Calculated properties

- Cs3KAu2AsP (space group Pm): r2SCAN+D4 (remark: doubtful: it includes the strain energy of another functional's geometry) ΔEf -0.56 eV/atom
- Ag4TeSe (space group P4mm): DFT-r2SCAN ΔEf -0.09 eV/atom
- magnesium zinc chloride (MgZn2Cl6) (space group C2/m): DFT (LDA) ΔEf -1.55 eV/atom
- sodium silver chloride (Na4AgCl5) (space group R-3m): DFT (LDA) ΔEf -1.67 eV/atom
- Cs4STe (space group R-3m): DFT (LDA) (remark: doubtful: it includes the strain energy of another functional's geometry) ΔEf -1.09 eV/atom
- TaNb7Pt4 (space group I4mm): DFT-PBEsol ΔEf -0.39 eV/atom
- Zn3SnTe4 (space group I-42m): DFT-PBEsol ΔEf -0.22 eV/atom
- La10CuAu intermetallic (space group I4/mmm): SevenNet-l3i5 (machine-learned potential) (remark: doubtful: it relaxed to a cell whose proportions differ from the given one's by over 8%) ΔEf -0.18 eV/atom
- Cs2ZnSiTe4 (space group I-42m): DFT-PBEsol ΔEf -0.59 eV/atom
- Ta2Nb3W intermetallic (space group R-3m): WC (remark: doubtful: it includes the strain energy of another functional's geometry) ΔEf 0.09 eV/atom
- SrPt3Al2 intermetallic (space group P6/mmm): DFT-HSE06 ΔEf -1.17 eV/atom
- hafnium oxide (Hf2O) (space group P42/mnm): DFT-PBEsol ΔEf -1.74 eV/atom